With DFT-HSE06, we obtain for Al,Ta-codoped polar orthorhombic ZrO2 (Pca2₁) with 3.12% Al and 3.12% Ta on the cation sites (zero stress, one Zr30AlTaO64 special quasirandom structure (SQS)) (remark: not checked against measurements) a mean optical permittivity of 4.66.
Calculations on Gd-doped tetragonal (P42/nmc) Hf0.5Zr0.5O2 with Gd on 12.5% of cation sites and compensating vacancies on 3.12% of O sites (zero stress, one Hf14Zr14Gd4O62 special quasirandom structure (SQS)) with DFT-PBEsol (remark: not checked against measurements; the tetragonal cell is distorted, and is tetragonal only on average; nearer to cubic than to tetragonal) yield a mean optical permittivity of 5.25.
With DFT-HSE06, we obtain for monoclinic HfO2 (P21/c) alloyed with Y and Ta at 3.12% and 3.12% of the metal sites, respectively (zero stress, one Hf30YTaO64 special quasirandom structure (SQS)) (remark: not checked against measurements) a mean optical permittivity of 4.28.
Calculations on Gd,Ti-codoped polar orthorhombic (Pca2_1) ZrO2 with Gd on 12.5% and Ti on 6.25% of the cation sites and compensating vacancies on 3.12% of the O sites (zero stress, one Zr26Gd4Ti2O62 special quasirandom structure (SQS)) with DFT-HSE06 (remark: not checked against measurements; the polar phase is strongly distorted) yield a mean optical permittivity of 4.62.
With DFT-HSE06, we obtain for Fe-doped tetragonal (P42/nmc) HfO2 with Fe on 6.25% of cation sites and compensating vacancies on 1.56% of O sites (zero stress, one Hf30Fe2O63 special quasirandom structure (SQS)) (remark: not checked against measurements; the tetragonal cell is distorted, and is tetragonal only on average) a mean optical permittivity of 4.43.
Calculations on tetragonal (P42/nmc) ZrO2 with Si on 6.25% of the cation sites (clamped to the polar phase's (001) plane at +1% biaxial strain, in its own lowest orientation, one quasi-random Zr30Si2O64 cell) with DFT (LDA) (remark: not checked against measurements; the tetragonal cell is distorted, and is tetragonal only on average) yield a mean optical permittivity of 5.33.
Calculations on tetragonal (P42/nmc) ZrO2 with Y on 12.5% of the cation sites and Ta on 12.5% of the cation sites (stress-free, one quasi-random Zr24Y4Ta4O64 cell) with DFT-r2SCAN (remark: not checked against measurements) yield a mean optical permittivity of 4.98.
Calculations on La,Al-codoped polar orthorhombic (Pca2_1) HfO2 with La on 6.25% and Al on 6.25% of the cation sites and compensating vacancies on 3.12% of the O sites (zero stress, one Hf28La2Al2O62 special quasirandom structure (SQS)) with r²SCAN+rVV10 (remark: not checked against measurements; the polar phase is strongly distorted) yield a mean optical permittivity of 4.59.
Calculations on scandium- and fluorine-doped tetragonal Hf0.5Zr0.5O2 (space group P42/nmc) with Sc on 6.25% of the cation sites and F on 3.12% of the anion sites (zero stress, one Hf15Zr15Sc2O62F2 special quasirandom structure (SQS)) with DFT (LDA) (remark: not checked against measurements; the cell is held, and may deform if free) yield a mean optical permittivity of 5.31.
With DFT-PBEsol, we obtain for Al-doped tetragonal (P42/nmc) HfO2 with Al on 6.25% of cation sites and compensating vacancies on 1.56% of O sites (epitaxially strained to the (111) plane of the polar phase at -3% biaxial strain, in its own lowest-energy orientation, single Hf30Al2O63 SQS) (remark: not checked against measurements; the tetragonal cell is distorted, and is tetragonal only on average) a mean optical permittivity of 4.91.
With DFT-PBEsol, we obtain for Gd-doped tetragonal (P42/nmc) HfO2 with Gd on 12.5% of cation sites and compensating vacancies on 3.12% of O sites (epitaxially strained to the (001) plane of the polar phase at 0% biaxial strain, in its own lowest-energy orientation, single Hf28Gd4O62 SQS) (remark: not checked against measurements; the tetragonal cell is distorted, and is tetragonal only on average) a mean optical permittivity of 4.97.
Calculations on tetragonal (P42/nmc) ZrO2 with Nb on 12.5% of the cation sites and N on 6.25% of the anion sites (stress-free, one quasi-random Zr28Nb4O60N4 cell) with r²SCAN+rVV10 (remark: not checked against measurements) yield a mean optical permittivity of 5.45.
With r²SCAN+rVV10, we obtain for tetragonal (P42/nmc) Hf0.5Zr0.5O2 with Y on 6.25% of the cation sites and Ta on 6.25% of the cation sites (clamped to the polar phase's (001) plane at -2% biaxial strain, in its own lowest orientation, one quasi-random Hf14Zr14Y2Ta2O64 cell) (remark: not checked against measurements) a mean optical permittivity of 4.92.
Calculations on monoclinic (P21/c) ZrO2 (stress-free) with DFT-r2SCAN (remark: not checked against measurements) yield a mean optical permittivity of 4.86.
With DFT (LDA), we obtain for polar orthorhombic (Pca21) HfO2 with Sr on 6.25% of the cation sites and compensating vacancies on 3.12% of the O sites, with the dopants filling adjacent cation planes in turn, normal to the polar phase's c axis (stress-free, Hf30Sr2O62 cell) (remark: not checked against measurements) a mean optical permittivity of 5.04.
Calculations on Ca-doped tetragonal (P42/nmc) ZrO2 with Ca on 3.12% of cation sites and compensating vacancies on 1.56% of O sites (epitaxially strained to the (111) plane of the polar phase at -2% biaxial strain, in its own lowest-energy orientation, single Zr31CaO63 SQS) with DFT (LDA) (remark: not checked against measurements) yield a mean optical permittivity of 5.52.